InCdSc₆ [P-6m2], neutral Cd interstitial, relative to the pure elements, supercell of 24 atoms by r2SCAN (remark: doubtful: it includes the strain energy of another functional's geometry) -> formation enthalpy 2.34 eV
ordered In₀.₆Ga₀.₄As₀.₆Sb₀.₄ (11-20) [R3m], film 4.3 angstroms in thickness by r2SCAN -> conduction band minimum below the vacuum level 3.64 eV